Calculated properties

Pt3Ni2Au (space group P4/mmm, tetragonal) / EAM (force field) / shear modulus (Hill average) 43.38 GPa / Young's modulus (Hill average) 121.5 GPa / elastic constant C11 300.4 GPa / elastic constant C12 169.2 GPa / elastic constant C13 190.3 GPa / elastic constant C33 196.2 GPa
K2CdPbO4 (space group P2/m, monoclinic) / MACE-MPA-0 (machine-learned potential) / shear modulus (Hill average) 32.78 GPa / Young's modulus (Hill average) 84.96 GPa / Poisson's ratio (Hill average) 0.296 / longitudinal speed of sound in a polycrystal 4.371 km/s / transverse speed of sound in a polycrystal 2.353 km/s / elastic Debye temperature 309.1 K
Sc2InN (space group P63/mmc) / PET-MAD-S 1.6 (machine-learned potential) / shear modulus (Hill average) 75.56 GPa / Young's modulus (Hill average) 176.7 GPa / elastic constant C11 196.7 GPa / elastic constant C12 38.97 GPa / elastic constant C13 33.88 GPa / elastic constant C33 193.5 GPa
Hg2Mg3STe2Se2 (space group Pm, monoclinic) / MACE-MPA-0 (machine-learned potential) / shear modulus (Hill average) 14.68 GPa / Young's modulus (Hill average) 38.89 GPa / highest zone-centre vibration of the computed cell 331.2 cm⁻¹ / energy of mixing from Hg2Mg3SSe4 and Hg2Mg3STe4 in the R3m structure 8.317 meV/atom / Poisson's ratio (Hill average) 0.325 / longitudinal speed of sound in a polycrystal 3.373 km/s
MgCd2Y3Au2Ag (space group Amm2) / MACE-MPA-0 (machine-learned potential) / shear modulus (Hill average) 24.38 GPa / Young's modulus (Hill average) 65.34 GPa / highest zone-centre vibration of the computed cell 226.2 cm⁻¹ / energy of mixing from Mg3Y3Au2Ag and Cd3Y3Au2Ag in the P-62m structure -8.478 meV/atom / Poisson's ratio (Hill average) 0.340 / longitudinal speed of sound in a polycrystal 3.531 km/s
TiMo6 (space group Fmmm) / EAM (force field) / shear modulus (Hill average) 105.3 GPa / Young's modulus (Hill average) 274.1 GPa / Poisson's ratio (Hill average) 0.301 / longitudinal speed of sound in a polycrystal 6.301 km/s / transverse speed of sound in a polycrystal 3.361 km/s / elastic Debye temperature 444.9 K
ReSeTe (space group F-43m, cubic) / MACE-MPA-0 (machine-learned potential) / shear modulus (Hill average) 37.10 GPa / Young's modulus (Hill average) 96.46 GPa / elastic constant C11 124.5 GPa / elastic constant C12 58.39 GPa / elastic constant C44 40.06 GPa / Poisson's ratio (Hill average) 0.300
Ba2InSnAs (space group P21/m, monoclinic) / r²SCAN / shear modulus (Hill average) 15.28 GPa / Young's modulus (Hill average) 38.38 GPa / Poisson's ratio (Hill average) 0.256 / longitudinal speed of sound in a polycrystal 3.033 km/s / transverse speed of sound in a polycrystal 1.738 km/s / elastic Debye temperature 170.6 K